First-principles data

According to r2SCAN+rVV10//rev-vdW-DF2, HI_ad on the RhAl(110) facet terminated by both Al and Rh and already bearing I adatoms at an areal density of 4.9 nm⁻² (slab cell with a surface area of 1.01 nm²) (remark: the same calculation in rev-vdW-DF2 missed its lab check on clean surfaces; an adsorbed state may be short-lived; it binds differently on the clean surface) has a change in E_ads with respect to the pristine surface (positive = less strongly bound) of 0.41 eV.
At the DFT (r2SCAN) level, diffusion of interstitial Au in tetragonal germanium(IV) oxide (path: the lowest for long-range travel along one line, charge +3) (remark: not checked against measurements) shows a diffusion energy barrier of 0.94 eV, an activation volume for migration (positive when the barrier increases with pressure) of 2.9 Å3, a strain derivative of the migration barrier for biaxial strain in the (001) plane (tensile positive) of -367 meV/% and a strain derivative of the migration barrier for uniaxial stress along [100] (tensile strain positive) of -97 meV/%.
According to ωB97X-D3(BJ), the reaction NiCl₂ + CH₃CH(CH₃)OH → Ni(CH₃CH(CH₃)O)Cl + HCl in the gas phase has a Ni–Cl bond distance (reacting bond, first reactant) of 2.07 Å, a Ni-Cl Mayer BO (reacting bond, reactant 1) of 1.15, a Hirshfeld charge of Ni in the first reactant of 0.41 e, a R_H–O (reacting bond in reactant 2) of 0.96 Å and a Mayer bond order of the reacting H-O bond in the second reactant of 0.98.
According to rev-vdW-DF2, SiCl₃N(C(CH₃)(NCH₃))(CH₃)* → Me-amd* + SiCl₃* on the Co/Si-terminated CoSi₂(110) surface (Me-amd: N,N'-dimethylacetamidinate) (remark: not checked against measurements; a lower, chelated state may have been missed) has a ΔE_rxn (species adsorbed separately) of -1.52 eV.
According to DFT (r2SCAN), a SnS-type PbSnSeTe monolayer with Sn and Te on top and Pb and Se on the bottom (optimized from a polar starting geometry) (remark: not checked against measurements) has a metal-ion effective charge averaged over its polar off-centering of 5.4 e.
According to r2SCAN+rVV10, an F atom (in F5Mo; bonded to Mo; accepting an H bond from O; one of 4 alike) of reacted MoF6 (split into F5MoO (with O from the slab, on In) and F (on In)) on hydroxylated (111) surface of bixbyite-type In₂O₃ with a bridging OH coverage of 3.4 nm⁻² (surface coverage 0.56 nm⁻²) (remark: other products may be lower) has a bonded F–Mo distance of 1.86 Å, a H···A distance as acceptor A in O–H···A of 2.19 Å and a z − z(top heavy atom of the adsorbate-free surface) of 2.6 Å.
According to r2SCAN+rVV10 with HSE06 band edges, a Te substitutional on As (TeAs) in tetragonal ordered AlSb₀.₅As₀.₅ in #115 (ordered compound, μi set to the pure elements) (remark: not checked against measurements) has a defect formation energy E^f for a mid-gap Fermi level of 0.24 eV and an equilibrium charge state for a mid-gap Fermi level of 1 e.
At the G0W0@ωB97X-D3(BJ)//ωB97X-D3(BJ) level, gaseous Mn(O2CH)2 (name: bis(formato)manganese) (remark: not checked against measurements) shows a negative of the energy of occupied level 13 relative to vacuum, counted from the highest, degenerate levels grouped of 16.8 eV, a negative of the energy of occupied level 14 relative to vacuum, counted from the highest, degenerate levels grouped of 17.4 eV, a negative of the energy of occupied level 15 relative to vacuum, counted from the highest, degenerate levels grouped of 20.6 eV, a negative of the energy of occupied level 16 relative to vacuum, counted from the highest, degenerate levels grouped of 30.8 eV and a negative of the energy of occupied level 17 relative to vacuum, counted from the highest, degenerate levels grouped of 33.8 eV.
According to optB86b-vdW on r2SCAN geometries, In on Si's site in RuSi in Pm-3m (rich limits set by the pure elements or spontaneous vacancies, ignoring other compounds) (remark: not checked against measurements) has an In impurity formation energy in the Ru-rich limit, referenced to bulk In of 1.38 eV and an In impurity formation energy in the Si-rich limit, referenced to bulk In of 1.98 eV.
According to r2SCAN on HSE06 geometries, Nb on Zr's site next to Sr on Zr's site in monoclinic ZrO2 in P21/c (charge 0, spin 1/2, about C1 symmetry, nucleus: Zr with 7 O at 2.03 to 2.25 Å, 3.12 Å from the atom with the most spin) (remark: this charge is never the stable one; the isotropic part lacks core polarization; in a test radical the isotropic part was over 25% off the all-electron value) has a b(⁹¹Zr) (axial hf coupling, A∥ = a + 2b) of 0.23 MHz.
At the r2SCAN+rVV10 level, the etch step (*O)3SiF + HCl(g) + NH3(g) → (*O)2SiClF + *OH + NH3(g) (HCl breaking the Si-O back bond, with NH3 as the proton's relay) on hydroxylated α-cristobalite SiO₂(101) (4.9 OH/nm², single silanols) (A_cell = 1.63 nm²) (remark: not checked against measurements; the product is barely a minimum) shows an energy of reaction from infinitely separated reactants to surface-bound products prior to desorption of 0.06 eV.
At the r2SCAN+rVV10//rev-vdW-DF2 level, surface decomposition of CH₂C(O)CHCC* to CH₂CCHCC* + O* on the Al termination of NiAl(100) (remark: the same calculation in rev-vdW-DF2 missed its lab check; no saddle was found on the path) shows a maximum energy along the proposed reaction path, relative to the adsorbed reactant of 0.97 eV.
At the RPBE level, an isolated Ir adatom at the A step of stepped Ag(111) (square microfacet) (remark: the same calculation in r2SCAN+rVV10 missed its lab check on barriers; the adatom is metastable, as it's lower once it enters or rearranges the surface) shows an upper-terrace diffusion barrier (hopping) of 0.132 eV, a hopping activation energy along the base of the step of 0.617 eV, an activation energy for hopping down over the step edge, starting at the upper edge of 0.818 eV, an ESB for a descending hop (descent transition state relative to terrace transition state) of 0.563 eV, a step-down diffusion barrier via atomic exchange, relative to the upper-edge site of 0.038 eV and an ES barrier for descent by exchange, E_saddle(step) − E_saddle(terrace) of -0.216 eV.
According to hybrid DFT (HSE06), the S-S pair (SSi–SSi) in elemental silicon (lowest formation energy configuration for each q) has a minimum principal component of the elastic dipole tensor for q = 0 (positive = expansive) of -3.8 eV, a P2 (q = 0), elastic dipole tensor eigenvalue with P1 ≤ P2 ≤ P3 (positive for expansion) of -3.8 eV and an elastic dipole tensor, max. principal value (q = 0, > 0 for expansion) of 3.7 eV.
At the DFT (PBEsol) level, one Ti adatom on strained Al(111) (εxx = εyy = +3%) (remark: the same calculation in r2SCAN+rVV10 missed its lab check on metal adatoms) shows a ΔE_ads from the free atom (negative = exothermic) of -3.791 eV.
At the r2SCAN with semicore states level, an O atom (bonded to 3 In and 1 Ga at 1.89 to 2.62 Å) in amorphous phase of In-Ga-Zn-O with 2:1:1 cation stoichiometry (pristine structure from quench run 8) (remark: such values missed their lab check; a learned potential made the glass; the sign means little, as η is near 1) shows an electric quadrupole coupling constant C_Q of the O-17 nucleus of -3.91 MHz.